LDA predicts that anatase-structured TiO2–GeO2 ordered as a (100) superlattice (2 and 2 cation planes in turn, stress-free, space group Pmna, the ideal anatase cell's axes, single domain at 0 K and fixed strain) (remark: the same calculation in r2SCAN+rVV10 missed its lab check) has a directionally averaged static relative permittivity ε_r of 21.3, a total (electronic + ionic) out-of-plane dielectric constant of 20.1, a static dielectric constant ε_0 in the a direction of 20.1, a b-axis static dielectric constant of 26.4 and a static permittivity ε_c of 17.5.

PBEsol predicts that (Sc, Mo) co-doped monoclinic HfO2 (P21/c) with 6.25% Sc and 3.12% Mo on the cation sites (zero stress, one Hf29Sc2MoO64 special quasirandom structure (SQS)) has an average clamped static dielectric constant of 19.1, a lowest principal clamped static permittivity ε^S of 15.4, an intermediate principal static dielectric constant (strain-clamped) of 19.7 and a maximum principal value of the clamped static dielectric tensor (constant strain) of 22.1.

r²SCAN+rVV10 gives (Si, Ce) co-doped monoclinic Hf0.5Zr0.5O2 (P21/c) with 3.12% Si and 3.12% Ce on the cation sites (zero stress, one Hf15Zr15SiCeO64 special quasirandom structure (SQS)) an average clamped static dielectric constant of 18.5, a lowest principal clamped static permittivity ε^S of 15.6, an intermediate principal static dielectric constant (strain-clamped) of 18.8 and a maximum principal value of the clamped static dielectric tensor (constant strain) of 21.0.

HSE06 gives tetragonal (P42/nmc) Hf0.75Zr0.25O2 with Mg on 6.25% of the cation sites and compensating vacancies on 3.12% of the O sites (stress-free, one quasi-random Hf23Zr7Mg2O62 cell) (remark: the same calculation in r2SCAN+rVV10 missed its lab check; the tetragonal cell is distorted, and is tetragonal only on average) an average clamped static dielectric constant of 29.3, a lowest principal clamped static permittivity ε^S of 19.5, an intermediate principal static dielectric constant (strain-clamped) of 29.8 and a maximum principal value of the clamped static dielectric tensor (constant strain) of 38.6.